First-principles data

| Crystal | Symmetry | System | measured | Theory | Remark | Result |
|---|---|---|---|---|---|---|
| YPdGa (001) | Pnma | t_film = 7.5 Å | - | DFT (r2SCAN) | - | workfunction 3.18 eV |
| Fe4Ni (10-11) | R-3m | t_film = 8.4 Å | - | DFT (LDA) | - | workfunction 4.34 eV |
| Ba2Nb2O7 | C2/m | - | - | DFT (PBEsol) | - | transverse sound velocity vt of the polycrystalline aggregate 1.891 km s⁻¹; θD from the mean sound velocity 233.8 K |
| SrCa2Cu3O6 | C2/m | - | - | DFT (r2SCAN) | - | formation energy -1.96 eV per atom |
| LaCo2Ga5 | Immm | (100) surface, 6.0 Å film | - | DFT (r2SCAN) | - | mean distance to the closest neighbouring atom 2.442 Å; height difference between the highest and lowest nuclei in the film 4.394 Å; smallest interatomic separation 2.287 Å |
| La2PoH4 | R-3m | neutral H vacancy (6-fold site), 49-atom cell | - | hybrid DFT (HSE06) | - | calculated widest band gap in the vicinity of the Fermi level 1.027 eV; calculated highest occupied to lowest unoccupied eigenvalue gap 0.797 eV; total magnetization of the cell 1 μB; largest local spin magnetic moment μ_spin 0.051 μB |
| RhPd2 | I4/mmm | Ru_Rh, 1 of 9 replaced | - | DFT (r2SCAN) | - | lattice parameter a 2.735 Å; unit-cell parameter c 11.79 Å; average bond length at the dopant site (12 nearest neighbors) 2.725 Å; relative change in volume per atom 0.061 % |
| LaSc2Ga2 (100) | I4/mmm | t_film = 4.4 Å | - | DFT (LDA) | - | workfunction 2.87 eV |
| SnGeC5Si | I-4 | - | - | hybrid DFT (HSE06) | - | calculated density 5.508 g/cc; mean distance to the closest neighbouring atom 1.770 Å; lattice parameter a 4.371 Å; unit-cell parameter c 8.819 Å; avg. distance from Ge to its 4 NNs 1.961 Å; avg. distance from C to its 4 NNs 1.856 Å |
| HfNbMnCo (110) | F-43m | t_film = 8.7 Å | - | hybrid DFT (HSE06) | - | calculated VBM–CBM gap 0.00 eV |
| 6R-tantalum diselenide | - | I_Se (site 3 of 4), 1 of 16 replaced | - | DFT (LDA) | doubtful: it includes the strain energy of another functional's geometry | energy of substitution -0.14 eV |
| Sb6S4Te5 | Cm | two-dimensional crystal, 2L | - | rVV10 | - | electron band mass 0.13 m0 |
| Ti2Ru3RhAl2 | Pmm2 | neutral Va_Ru (next to 2 Al and 6 Ti), 32-site supercell | - | hybrid DFT (HSE06) | - | DOS within ~0.4 eV of EF 0.284 states/eV per atom |
| Sr5BiAs2 | Fmmm | Zn_As, 1 of 8 replaced | - | SOGGA11 | doubtful: it includes the strain energy of another functional's geometry | energy of substitution 3.35 eV |
| Bi2CuO4 | P4/ncc | Si substituting for Cu, 1 in 4 | - | DFT (PBEsol) | not the ground state | DOS within ~0.4 eV of EF 0.193 states/eV per atom; spin polarisation in the vicinity of the Fermi level -36.35 %; total magnetization of the cell 0.999 μB; largest local spin magnetic moment μ_spin 0.387 μB |
| Ag8In3 (100) | C2/m | t_film = 13.5 Å | - | hybrid DFT (HSE06) | - | workfunction 4.03 eV |
| tetragonal BaTiO3 | P4mm | S substituting for O (next to 1 Ti), 16.7% S | undoped BaTiO3 (perovskite, P4mm): band gap = 3.3 eV (approximate) | DD-r²SCANH | doubtful: the cell's symmetry or starting geometry may have kept it from a lower structure | calculated widest band gap in the vicinity of the Fermi level 1.711 eV; calculated highest occupied to lowest unoccupied eigenvalue gap 1.711 eV |
| Ta2Co3Sn | P63/mmc | - | - | hybrid DFT (HSE06) | - | DOS within ~0.4 eV of EF 0.689 states/eV per atom |
| BaIrSnGe (100) | P4/nmm | t_film = 8.4 Å | - | DFT (LDA) | doubtful | DOS within ~0.2 eV of EF 0.410 states/eV per atom |
| TiTaNiAu | P4mm | (110) surface, 9.0 Å film | - | hybrid DFT (HSE06) | - | workfunction 4.62 eV |
| ScBi3Se6 (010) | P21/m | t_film = 8.0 Å | - | DFT (PBEsol) | - | surface energy γ 0.37 J m⁻² |
| RuNi3Pt2 | Amm2 | - | - | DFT (PBEsol) | - | DOS within ~0.4 eV of EF 1.606 states/eV per atom; spin polarisation in the vicinity of the Fermi level -25.70 %; largest local spin magnetic moment μ_spin 0.782 μB; E_mix (ref. RuNi5 and RuPt5, both Amm2) -49.78 meV per atom |
| IrCuS3 | C2/m | - | - | DFT (r2SCAN) | - | DOS within ~0.4 eV of EF 0.485 states/eV per atom |
| TiV2 (10-10) | P63/mmc | t_film = 8.7 Å | - | r²SCAN+D3(BJ) | - | DOS within ~0.2 eV of EF 1.404 states/eV per atom |